transition state for the gas-phase reaction of MoCl5 with SiH(OSiH3)3 to give Mo(Si(OSiH3)3)Cl4 and HCl, doublet path; second reactant: a molecular model of a hydride; surface modeled: silica / ωB97X-D3(BJ) (remark: another of the model's groups binds in the highest saddle, which may lie too low) / total spin population on the atoms of the first reactant: 1.06